DFT results

compound, case, method, remark, electronic dielectric constant along a, high-frequency dielectric constant along b, electronic (ion-clamped) permittivity along c
perovskite BaTiO3 with 1 Nd for Ba and 1 Al for Ti in 8 formula units, "one quasi-random cell, stress-free, space group R3m, pseudocubic axes a ≤ b ≤ c", DFT (LDA), the same calculation in PBEsol on the r2SCAN+rVV10 structure missed its lab check, 6.16, 6.16, 6.16
perovskite-type SrZrO3 co-doped on the Zr sublattice with 1 Sc and 1 Nb per 8 formula units, "lowest arrangement found, stress-free, space group P-1, pseudocubic axes a ≤ b ≤ c", PBEsol on r²SCAN+rVV10 geometries, this method missed its lab check, 4.73, 4.76, 4.77
BaTiO3 perovskite with 1 Mg on Ti sites and 1 oxygen vacancy per 8 f.u., "lowest arrangement found, stress-free, space group Cm, pseudocubic axes a ≤ b ≤ c", DFT (PBEsol), the same calculation in PBEsol on the r2SCAN+rVV10 structure missed its lab check, 5.73, 5.73, 5.49
perovskite SrHfO3 with 4 Sn for Hf in 8 formula units, "one quasi-random cell, stress-free, space group P-1, pseudocubic axes a ≤ b ≤ c", DFT (LDA), the same calculation in PBEsol on the r2SCAN+rVV10 structure missed its lab check, 4.32, 4.35, 4.35